clean Mo(110), C atom (bonded to 4 C; one of 2 alike) of intact adsorbed 2,2,6,6-tetramethyl-3,5-heptanedione (enol), coverage 0.65 per nm² by r2SCAN on r2SCAN+rVV10 geometries -> Bader atomic charge q(C) in the electronic ground state 0.10 e, Bader charge on core-ionised C, counting the hole's positive charge -0.96 e, gain in QTAIM electron population of the adsorbate due to the core hole (exaggerates the charge transfer) 0.60, peak-to-peak variation of the initial-state carbon 1s shift among like atoms 0.17 eV
rearranged amorphous Si3N4 with F and NH, one impact of a neutral 25 eV He atom, incident along the normal, on a line that passes 1.77 Å from H 0.7 Å above the top and 1.30 Å from N at the top, slab at 0 K, at the moment of the greatest force on the projectile by r2SCAN molecular dynamics (remark: one trajectory, not a mean; a learned potential made the glass) -> force F exerted on the projectile 31.5 eV/Å, nearest-neighbour projectile–Si separation dNN 1.05 Å, projectile depth below the topmost host atom (negative if above) 0.72 Å, E_kin of the projectile 9.66 eV
inward diffusion of N on ferromagnetic Co (0001), the most weakly bound atom of an adsorbed layer of 10.5 N atoms/nm² (5 per cell), with the others left on the surface, from its most stable site on the surface to that up to 2.15 Å deep by BEEF-vdW on rescaled rev-vdW-DF2 geometries (remark: not checked against measurements; a lower route may have been missed) -> Ea (overall, without ZPE) 0.84 eV
amorphous indium gallium zinc oxide with an atomic ratio of In:Ga:Zn = 4:1:1, nearest metal to an H on metal at an O vacancy holding one H (charge -1; with two electrons trapped on metals) by HSE06 ΔSCF on r2SCAN geometries (remark: not checked against measurements; a learned potential made the glass; without the cell's charged background, about 0.2 eV higher per unit of positive charge; most sites may ionize in a larger cell; some sites aren't minima in HSE06; some sites include a lasting rearrangement of the glass; most sites are probably less stable than at charge +1) -> mean In 3d core-level binding-energy shift over 13 In sites (relative to the In mean in the defect-free film) -0.04 eV, minimum In 3d core-level binding-energy shift over 13 In sites (relative to the In mean in the defect-free film) -0.27 eV, In 3d core-level binding energy shift relative to the In average in the defect-free film (maximum over 13 sites where the atom is In) 0.26 eV, In 3d core-level binding energy shift relative to the In average in the defect-free film, averaged over the 4 sites bonded to 4 O and 1 H 0.01 eV, In 3d core-level binding energy shift relative to the In average in the defect-free film, averaged over the 8 sites bonded to 5 O and 1 H -0.10 eV
gas-phase dissociative ionization e⁻ + ZnMe2(NCMe) → ZnMe2⁺ + MeCN + 2 e⁻, NCMe: acetonitrile by CCSD(T)//ωB97X-D3(BJ) (remark: not checked against measurements) -> Eth (thermochemical, 0 K) 9.22 eV
S at the coincidence-site interface formed by Ru(0001) and 3C-SiC(111) with Si termination, most stable site, one solute atom per 0.76 nm², matched at 4:3 surface cells, rotated by 30°, SiC strained by 1.4% and 1.4% by DFT-r2SCAN (remark: an idealized interface, with no sites tried inside the SiC) -> distance from the S solute to the nearest Ru atom 2.45 Å, distance from the S solute to the nearest C atom 3.20 Å, distance from the S solute to the nearest Si atom 3.24 Å, Bader charge of the S solute -0.56 e, Voronoi atomic volume of segregated S 14.1 Å3
amorphous indium gallium zinc oxide with an atomic ratio of In:Ga:Zn = 2:1:3, In atom (bonded to 5 O; 3.76 Å from the defect) at interstitial H (charge -1; as H on metal; nearest metals Zn at 1.5 Å, Zn at 1.8 Å, Zn at 1.9 Å, Zn at 2.9 Å and Zn at 3.4 Å) by DFT-r2SCAN (remark: such values missed their lab check, which had only other elements; a learned potential made the glass; usually not the lowest form at this charge; includes a lasting rearrangement of the glass; the sign means little, as η is near 1) -> QCC C_Q for In-115 297 MHz, electric field gradient asymmetry parameter 1
wurtzite AlN (P63mc), Hf on Al's site next to Li on Al's site, charge 0, spin 1/2, about C1 symmetry, nucleus: N with 4 Al at 1.88 to 1.90 Å, 2.89 Å from the atom with the most spin by r2SCAN on HSE06 geometries (remark: in a test radical the isotropic part was over 25% off the all-electron value) -> isotropic part of the nitrogen-14 hyperfine tensor 4.66 MHz, dipolar hyperfine coupling T of ¹⁴N (A∥ = A_iso + 2T) 3.12 MHz
Si(100)-(2×1), with one H on each dimer atom, band of the bend of SiH bonded to three Si (6 modes per cell) at the reacting site before the step Si-H* + Hf(NEt2)4 → Si-Hf(NEt2)3* + HNEt2, 1.2 nm² cell by DFT-PBEsol (remark: not checked against measurements) -> IR intensity per cell from the dynamic dipole normal to the surface 0.4 km/mol
amorphous Ga-Zn oxide (Ga:Zn = 1:1), O atom (bonded to 2 Ga and 2 Zn at 1.84 to 2.06 Å), defect-free, quenched sample 8 by HSE06 on r2SCAN geometries (remark: such values missed their lab check; a learned potential made the glass) -> C_Q(¹⁷O) -3.20 MHz
TiO2 (anatase) (001) surface, clean before treatment, with O loss of 7.0 atoms/nm² compensated by 2 Cl per lost O, 1.28 nm² cell by r2SCAN+rVV10 (remark: a rebuilt layer, which a real surface needn't reach; the starting surface has a lower form) -> mean net atomic charge (Bader) before modification, surface Ti that gains 1 added Cl neighbours 2.34 e, Q_Bader (mean, after modification) of surface Ti bonded to 1 added Cl 2.32 e, average backbond length to O before the modification for surface Ti bound to 1 of the added Cl (intact backbonds only) 1.945 Å, mean d(Ti–O) of intact back bonds, post-modification, surface Ti with 1 added Cl 1.913 Å
aqueous cleavage of the Ga-N bond of Ga(OH)2(H2O)-NHGa(OH)2(H2O) (a cluster model of GaN) by NH2OH (by its O), 3 further explicit waters, etchant at 1 mol/L, a path on which the metal first binds the new group by LC-ωPBE-D3(BJ)/SMD//B3LYP-D4 (remark: this method missed its lab check; includes the metal's uptake of water; the metal may hold too few waters; forms with a further bridge, which can be much lower, were left out) -> free energy of the Ga–O bond-forming transition state TS1 relative to the isolated reactants at 25 °C 23.4 kJ/mol
As-doped InP (F-43m, 6.1×10²⁰ cm⁻³, 3.12% of P sites substituted), periodic array of neutral dopants, at the undoped r2SCAN+rVV10 lattice, no spin-orbit coupling by DFT-r2SCAN (remark: not checked against measurements) -> root-mean-square matrix element for electron scattering by dopants, multiplied by the cell volume, at wavevector transfer 0.93 Å⁻¹ and 0.90 eV from the band edge 14 eV Å³
polar o-phase ZrO2 (Pca2_1) doped with Ca on 3.12% of cation sites, with 1.56% of the O sites vacant for charge compensation and a further 3.12% vacant uncompensated, stress-free, one quasi-random Zr31CaO61 cell, uniform polarization reversal with oxygen crossing the cation planes, through Pbcm by r2SCAN+rVV10 (remark: not checked against measurements) -> barrier height for polarization switching 124.2 meV per formula unit, ΔE between final and initial polarization states, E_final − E_initial, with dopants kept on their original sites 12.3 meV per formula unit, half the switched polarization along c 65.3 μC cm⁻²
Si–C bond-breaking reaction in NH3-assisted aqueous hydrolysis of a low-k organosilicate, modeled by the Si(OH)2F-CH3 cluster, 3 further explicit waters, etchant at 1 mol/L, associative path by B3LYP-D4/C-PCM (remark: this method missed its lab check) -> Gibbs free energy at 25 °C of the upper point relative to the lower point (points taken from the ωB97M-V barrier) 167.6 kJ/mol
ZrF* → Zr* + F* on D0₂₃-ZrAl3(110), Al termination by optB88-vdW//rev-vdW-DF2 (remark: the same calculation in rev-vdW-DF2 missed its lab check) -> ETS − EIS, with the adsorbed reactant as initial state 1.38 eV
hydroxylated α-Al2O3(1-102), with 4.1 terminal OH and 4.1 bridging OH per nm², after adsorbing 4.9 HCl per nm², removal of one surface atom as AlCl3(g), 1.22 nm² cell by HSE06//r2SCAN+rVV10 (remark: not checked against measurements; an upper bound; the starting surface has a lower form) -> ΔE_rem (minimum over sites found, any ligands supplied by the surface) 3.26 eV
hydroxylated (0001) surface of α-quartz SiO2 with 9.7 geminal Si-OH groups per nm², etch step (*O)SiF3 + ClF3(g) → *OClF2 + SiF4(g) (ClF3 breaking the last Si-O back bond; once the site has reacted with 1 HF), 1.44 nm² cell by transition-state theory on rev-vdW-DF2//r2SCAN+rVV10 (remark: r2SCAN+rVV10 missed its lab check on barriers; a lower path may exist) -> log10 of the elementary-step rate per free surface site in s⁻¹ from the gas at p = 1 Torr and T = 25 °C -14.3, log10 of the elementary-step rate per free surface site in s⁻¹ from the gas at p = 1 Torr and T = 250 °C -8.4, log10 of the elementary-step rate per free surface site in s⁻¹ from the gas at p = 1 Torr and T = 600 °C -5.0, log10 of the rate constant in s⁻¹ for passage from the adsorbed state through the TS at 25 °C -10.4, log10 of the rate constant in s⁻¹ for passage from the adsorbed state through the TS at 250 °C -1.5, log10 of the rate constant in s⁻¹ for passage from the adsorbed state through the TS at 600 °C 3.2
the aqueous cleavage of the Si-N bond of Si(CH3)(NH2)2-NHSiH3 (a cluster model of SiCN) by OH⁻ with N(CH3)4⁺, 3 further explicit waters, etchant at 1 mol/L, its parts already together, associative path by PBE0-D3(BJ)/SMD//B3LYP-D4 (remark: this method missed its lab check; ωB97M-V's Si-N barriers are far below those from measured etch rates) -> overall free-energy barrier ΔG‡ (25 °C, largest climb from the reactants or any earlier minimum) 71.5 kJ/mol, log10 of the Eyring rate constant per bond (s⁻¹) at 25 °C and 1 M preassociated etchant 0.3
SnS2 (P-3m1, #164), 1T polytype, in shear on (0001) along [2-1-10], other stresses relaxed by r2SCAN+rVV10 (remark: the indices depend on the axes' setting, which may be turned 180° about c from the usual one) -> minimum phonon frequency over q-points commensurate with a small supercell at a shear strain of 6.1% (excluding acoustic modes at Γ, imaginary given as negative) 1.58 THz
hexagonal La2O3 (P-3m1, #164), point defect Sc_La, charge -1, spin 1/2, about Cs symmetry, nucleus: La with 7 O at 2.32 to 2.75 Å, 3.98 Å from the atom with the most spin, mean of 2 alike by DD-PBE0 on HSE06 geometries (remark: hardly checked against measurements for such a metal; the cell is far too small for this state; the orbital term is left out, and may be large; the isotropic part lacks core polarization) -> A_iso(¹³⁹La) 17.8 MHz, anisotropic HF constant b of ¹³⁹La (defined by A∥ = a + 2b) -0.32 MHz
a-InGaZnO4 (6.9 OH/nm²), band of the O-H stretch of hydrogen-bonded OH bonded to Ga and In (one mode per cell) at the reacting site before the step O-H* + O-AlCl2* → (O)2AlCl* + HCl (earlier: AlCl3 monomer binds at O-H and loses Cl as HCl), 1.2 nm² cell by rev-vdW-DF2 (remark: such values missed their lab check in r2SCAN+rVV10; one small patch, and a learned potential made the glass; other bonds also changed, which the equation doesn't show) -> ω_harm 3200 cm^-1
ZnS in the cubic F-43m structure with 1.56% of the S atoms replaced by I (4.0×10²⁰ cm⁻³), periodic array of neutral dopants, at the undoped r2SCAN lattice, no spin-orbit coupling by LAK on r2SCAN geometries (remark: not checked against measurements) -> number of free electrons donated by each dopant atom 1
zinc-blende SiGe, point defect Mn_Si, an ordered alloy, charge 0, spin 3/2, about C3v symmetry, nucleus: Mn with 4 Ge at 2.45 to 2.51 Å, part of the defect and with the most spin by DD-PBE0 on HSE06 geometries (remark: may be spin-contaminated; sensitive to the k-mesh) -> integrated spin magnetization in the atom's Voronoi volume 3.971 electrons
abstraction reaction OH + Sn(N(CH3)2)4 → Sn(CH3NCH2)(N(CH3)2)3 + H2O (gas phase) by ωB97X-D3(BJ) -> q_Sn (Hirshfeld, product 1) 0.67 e, newly formed O–H bond distance in product 2 0.96 Å, second-product Mayer bond order for the newly created O–H bond 1.00, charge on the oxygen centre in the second product by Hirshfeld partitioning -0.33 e
interstitial hydrogen close to the interface of a-Al2O3 on 1L MoS2, 0.4 Å into the monolayer MoS2 from interface 2, bonded to 1 O at charge +1, bonded to 1 Al at charge -1, Fermi level at the VBM of monolayer MoS2, against H2 molecules by HSE06+D3(BJ) (remark: one site in one model; its depth differs with its charge; not checked against measurements) -> E^f (q = +1) -2.08 eV
zero-bias MIM junction of FE Hf0.5Zr0.5O2(001) (Pca2_1) with Mo(110) on both sides, 8 cation planes thick, ordered alloy, bcc Mo strained to fit the film, abrupt single-domain model, polarization counted from cubic fluorite, with Al in place of the metal of the electrode's first plane at its top interface, polarized toward the top interface by TASK on r2SCAN+rVV10 geometries (remark: the same calculation in HSE06 missed its lab check) -> electron Schottky barrier height with polarization pointing away from the interface 1.73 eV, conduction-band offset from the electrode Fermi level (P toward the interface) 0.69 eV, Φp (P pointing away from the interface) 3.58 eV, hole Schottky barrier height with polarization pointing toward the interface 4.62 eV
adsorbed RhCl on RhAl(110) (mixed Al/Rh termination, AlCl precoverage 5.9 nm⁻²), 1.01 nm² cell by rev-vdW-DF2 (remark: an adsorbed state may be short-lived) -> d_min(Rh–Al), adsorbate Rh to surface Al 2.45 Å, nearest-neighbor distance from adsorbate Rh to surface Rh 2.86 Å, d_min(Cl–Rh), adsorbate Cl to surface Rh 2.72 Å, Rh–Cl bond length in the adsorbate 2.30 Å
amorphous Ga2O3, Ga atom (bonded to 4 O; 3.42 Å from the defect) at interstitial H (charge +1; as a hydroxyl; nearest metals Ga at 2.5 Å, Ga at 2.5 Å, Ga at 2.6 Å, Ga at 2.8 Å and Ga at 2.8 Å) by LAK on r2SCAN geometries (remark: such values missed their lab check; a learned potential made the glass) -> quadrupole interaction constant C_Q of the ⁷¹Ga nucleus -12.8 MHz
the reaction WH2Cp2(g) + 10 H2O(g) → W(s) + 10 CO(g) + 16 H2(g) by ωB97M(2) with measured sublimation enthalpies (remark: the same calculation in ωB97M-V missed its lab check) -> ΔH_298K for the reaction 11.40 eV
rutile GeO2, As_Ge–N_O complex, charge +1, spin 1/2, about Cs symmetry by DD-PBE0 on HSE06 geometries -> net spin magnetization summed over all As sites -0.01 electrons, net spin magnetization summed over all Ge sites -0.01 electrons, net spin magnetization summed over all N sites 0.89 electrons, net spin magnetization summed over all O sites 0.13 electrons
OH-terminated amorphous Ta2O5 (4.7 OH nm⁻²), surface O atom (bonded to Ta, and to Ta of the adsorbate; 0.8 Å below the adsorbate-free surface's top heavy atom) beside the adsorbed product of the step O-H* + O-Ta(NtBu)(NEt2)2* → (O)2Ta(NtBu)(NEt2)* + HNEt2 (earlier: Ta(NtBu)(NEt2)3 binds at O-H and loses NEt2 as HNEt2), coverage 0.79 per nm² by r2SCAN+rVV10 (remark: one small patch, and a learned potential made the glass; the surface is metastable, as it has a lower form; the product may have lower forms) -> bonded O–Ta distance 1.86 Å, length of the O-Ta bond to the adsorbed species 2.03 Å